formula, space group, case, theory, remark, formation energy [eV]
Cu3FeSe4, "P-43m, #215", "V_{Fe} (q = 0), 32-atom host supercell, chemical potentials taken from the elemental phases", PBEsol, -, 2.22
ordered In0.8Ga0.2N, "Imm2, #44", "V_{N} (q = 0) (next to 4 In), 30-atom host supercell, chemical potentials taken from the elemental phases", SevenNet-l3i5 (machine-learned potential), -, 1.78
InGa5P3As3, "Pmm2, #25", "V_{P} (q = 0) (next to 3 Ga and 1 In), 24-atom host supercell, chemical potentials taken from the elemental phases", r2SCAN, -, 3.24
Ba2IrAgN, "P4/mmm, #123", "V_{Ba} (q = 0), 30-atom host supercell, chemical potentials taken from the elemental phases", r2SCAN, -, 2.50
Zr5Sn3S, "P6_3/mcm, #193", "V_{S} (q = 0), 36-atom host supercell, chemical potentials taken from the elemental phases", HSE06, doubtful: it includes the strain energy of another functional's geometry, 2.92
Ti2Nb2C3, "P-1, #2", "Nb_{Ti} (q = 0), 28-atom host supercell, chemical potentials taken from the elemental phases", r2SCAN+D3(BJ), -, 0.41
Ca2ScRh7P3, "I-4m2, #119", "V_{P} (q = 0) (4-fold site), 26-atom host supercell, chemical potentials taken from the elemental phases", PET-OMat-S (machine-learned potential), -, 3.13
PtSiSb, "Pbca, #61", "V_{Si} (q = 0), 24-atom host supercell, chemical potentials taken from the elemental phases", r2SCAN+D3(BJ)+SOC, doubtful: it includes the strain energy of another functional's geometry, 2.47
Cu3AsSe4, "Pmn2_1, #31", "Se_{i} (q = 0), 32-atom host supercell, chemical potentials taken from the elemental phases", PBEsol, -, 1.20
ZrTi3CrC5, "R3m, #160", "V_{C} (q = 0) (site 1 of 5), 40-atom host supercell, chemical potentials taken from the elemental phases", r2SCAN+rVV10, "doubtful: the cells may differ in a second way, such as a distortion that only some of them made, so their differences needn't come from the stated change", 1.05
ZrCuGa, Imm2, "neutral Cu vacancy, 24-atom cell, from the pure elements", SOGGA, doubtful: it includes the strain energy of another functional's geometry, 1.79
In2Al4N3P3, "P1, #1", "V_{Al} (q = 0) (site 1 of 4), 24-atom host supercell, chemical potentials taken from the elemental phases", PET-OMAD-S (machine-learned potential), -, 0.54